Computed values

With r²SCAN, we obtain for bismuth sesquioxide [R-3c] a formation energy from the elements of -1.24 eV atom⁻¹. Experiment gives Bi2O3 (P21/c) a formation enthalpy of -578 kJ/mol (298 K).